First-principles data

Formula & Case & Theory & Remark & Tail-group tilt (from surface normal) [°] \\
\hline
clean rutile TiO2(110) slab & ordered monolayer of C6H6O (R-OH → RO* + H*, R = phenyl, H* on a surface anion), 2.61 molecules per square nanometre, with 1 in the computational cell & rev-vdW-DF2 & this kind of calculation missed its lab check; sensitive to the slab's thickness; such tilts were far too large & 55 \\